β-Si3N4(0001) slab terminated by 6.0 NH2 and 6.0 NH per square nanometer of surface, surface N atom (bonded to 2 H and Si, and to Si of the adsorbate; donating an H bond to N; level with the adsorbate-free surface's top heavy atom) beside intact adsorbed SiCl2, adsorbed at a surface density of 0.67 × 10¹⁴ per cm²; r2SCAN+rVV10 (remark: at best metastable, as a reacted form is lower); minimum bond distance r_min(N–H): 1.02 Å; d_max(N–H): 1.05 Å; bond length d(N-Si): 1.80 Å; N–Si(ads) bond length: 1.93 Å; H···acceptor distance of the hydrogen bond donated to N: 1.80 Å